Calculated properties

r2SCAN+rVV10 predicts that a free-standing Hf0.5Zr0.5O2 slab (parent phase: monoclinic P21/c, orientation: (110), cation layers: 8) (Hf and Zr in alternate planes, at -1.5% biaxial strain, bare) (remark: not checked against measurements) has a ⟨dM–O⟩ for μ_2-O at the lower-E_vac surface of 1.98 Å, an average Bader charge QB of oxygen with 2 neighbouring cations at the face where the vacuum level is lower of -1.24 e, a ⟨dM–O⟩ for μ_3-O at the lower-E_vac surface of 2.10 Å and an average Bader charge QB of oxygen with 3 neighbouring cations at the face where the vacuum level is lower of -1.31 e.
r2SCAN+rVV10 gives a free-standing ZrO2 slab (parent phase: polar orthorhombic Pca21, orientation: (101), cation layers: 4) (polar axis c, with 1 × (OH⁻ added on the positive face and H⁺ added on the negative face) per 37 Å² cell) (remark: not checked against measurements) an average M–O_2c bond length on the negative polar face of 1.99 Å, an average Bader charge of 2-fold cation-coordinated oxygen at the negatively polarized surface of -1.25 e, an average M–O_3c bond length on the negative polar face of 2.14 Å, an average Bader charge of 3-fold cation-coordinated oxygen at the negatively polarized surface of -1.32 e, an avg. OH–cation bond length (CN 2, negative polar face) of 2.23 Å and a mean Bader charge of μ_2-OH on the face at the negative end of the polarization of -0.70 e.
r2SCAN+rVV10 predicts that a free-standing (001) slab of antipolar orthorhombic (Pbca) HfO2 with 6 cation layers (indexed on a 10.0 × 5.2 × 5.0 Å cell, at +1.5% biaxial strain, bare) (remark: not checked against measurements) has a mean d(M–O_2c) at the surface of 1.99 Å, a Bader partial charge averaged over surface oxygen atoms bridging 2 cations of -1.26 e, a mean d(M–O_3c) at the surface of 2.12 Å, a Bader partial charge averaged over surface oxygen atoms bridging 3 cations of -1.32 e, a mean d(M–O_4c) at the surface of 2.25 Å and a Bader partial charge averaged over surface oxygen atoms bridging 4 cations of -1.36 e.